Simulation summary

UCo6Ge6 (P6/mmm)
functional: DFT-r2SCAN
Fermi-level density of states g(E_F) in the presence of SOC: 0.42 per eV per atom

Ti2PdSn (I4/mmm, #139)
functional: DFT-r2SCAN
Fermi-level density of states g(E_F) in the presence of SOC: 0.67 per eV per atom

KAu4Sn2 (I-4c2)
functional: DFT-r2SCAN
Fermi-level density of states g(E_F) in the presence of SOC: 0.30 per eV per atom

Zr2PtGa (P21/m, #11)
functional: DFT-r2SCAN
Fermi-level density of states g(E_F) in the presence of SOC: 0.80 per eV per atom

Ti6GaSn (Pm-3)
functional: DFT-r2SCAN
Fermi-level density of states g(E_F) in the presence of SOC: 0.81 per eV per atom

BaCaMg2Au4 (R-3m)
functional: DFT-r2SCAN
Fermi-level density of states g(E_F) in the presence of SOC: 0.47 per eV per atom

MgInSn2 (P4/mmm)
functional: DFT-r2SCAN
Fermi-level density of states g(E_F) in the presence of SOC: 0.40 per eV per atom

Mo3PtCuN (P213, #198)
functional: DFT-r2SCAN
Fermi-level density of states g(E_F) in the presence of SOC: 0.32 per eV per atom